- monoclinic K2SnBr4 (C2/m): rev-vdW-DF2 (remark: doubtful: it relaxed to a cell whose proportions differ from the given one's by over 8%) B_0 16 GPa